We ran DFT (PBEsol) on Be₂Zn [C2/c, #15] and found that its DOS near EF (about ±0.4 eV) is 0.092 states/eV per atom, its unscreened plasma energy averaged over polarisation directions is 5.265 eV, its direction-averaged ρλ is 22.34 10⁻¹⁶ Ω m² and its ΔE_mix vs. P63/mmc Be and P63/mmc Zn is 125.2 meV per atom.
We ran DFT-LDA on Li₂AuCd [Fm3̄m, #225] and found that its DOS near EF (about ±0.4 eV) is 0.295 states/eV per atom.
We ran GFN1-xTB (tight binding) on a neutral silicon vacancy defect (site 3 of 3) in GeSi₇ [R3, #146] (cell size N_atoms = 32) and found that its DOS near EF (about ±0.4 eV) is 0.291 states/eV per atom.
When a tin dopant on a molybdenum site (site 2 of 2) in delta-MoN [P6₃mc, #186] (dopant: Sn, 4.17%) is calculated with DFT (PBEsol), the DOS near EF (about ±0.4 eV) is 0.417 states/eV per atom.
When a bromine dopant on a sulfur site (4-fold site) in Nb₄MnC₂S₄ [P2/m, #10] (dopant: Br, 25%) is calculated with DFT (PBE), the DOS near EF (about ±0.4 eV) is 0.374 states/eV per atom, the spin polarization near the Fermi level is -7.33 %, the total spin magnetic moment of the cell is 4.279 Bohr magnetons and the largest single-site spin moment (m_max) is 3.698 Bohr magnetons.
When neutral carbon in an interstitial position in Ni₂Al₅ [P6₃/mmc, #194] (cell size N_atoms = 28) is calculated with DFT-LDA, the DOS near EF (about ±0.4 eV) is 0.350 states/eV per atom.
When Si2CGe [R3m] is calculated with PBE+D3(BJ), the DOS near EF (about ±0.4 eV) is 0.185 states/eV per atom.
We ran DFT (PBE) on neutral carbon in an interstitial position in Ba₃Ca [P6₃/mmc, #194] (cell size N_atoms = 24) and found that its DOS near EF (about ±0.4 eV) is 1.663 states/eV per atom.